Ga dangling bond (backed by two As and one O) with Mg in place of the Ga near the interface of Al2O3 on Ga-terminated GaAs(001), 0.7 Å inside GaAs from interface 1, the cation-terminated top GaAs (001) surface capped by Al₂O₃ | HSE06 hybrid DFT (remark: one site in one model; shallow levels aren't counted; the defect moves or rebonds away from this site) | stable charge with the Fermi level at the VBM of GaAs: 2 e | stable charge with the Fermi level at the CBM of GaAs: 0.00 e
CdCl2-type cobalt chloride | rev-vdW-DF2 (remark: not checked against measurements; open d shells are described poorly without a U) | harmonic enthalpy of formation at 298 K (from solid Co and Cl2 gas at 1 bar): -0.695 eV/atom
gas-phase reaction InH3 → InH2 + H | PBE0-D3(BJ) (remark: not checked against measurements) | bond dissociation enthalpy at 298 K: 288.2 kJ/mol | reaction entropy at 298 K and 1 bar: 120 J/(mol K)
dried non-crystalline SiO₂ with strained, surface-exposed Si and free OH at an areal density of 1.4 nm⁻², Zr atom (bonded to 4 Cl, and to O of the surface) of intact adsorbed ZrCl4, surface coverage 0.69 nm⁻² | r2SCAN on r2SCAN+rVV10 geometries (remark: one small patch, and a learned potential made the glass; the surface is metastable, as it has a lower form; at best metastable, as a reacted form is lower) | Bader charge of Zr (ground state): 2.39 e | Bader charge of Zr (with the core hole, counting its charge): 2.33 e | adsorbate's gain of Bader electrons with the core hole (which overstates the charge transfer): 0.11